compound & space group & case & theory & result & observed \\
\hline
ZnSnSb2 & I-42d & P substituting for Sb, 1 in 16 & DFT-HSE06 & calculated widest band gap in the vicinity of the Fermi level 0.481 eV; calculated energy of the lowest unoccupied state relative to the highest occupied state 0.481 eV & undoped ZnSnSb2 (chalcopyrite, I-42d): band gap = 0.4 eV (298 K) \\
Li2ZrF6 & P-31m & (11-20) surface, 5.0 Å film & HISS & calculated E$_{g}$ (direct) 9.796 eV & - \\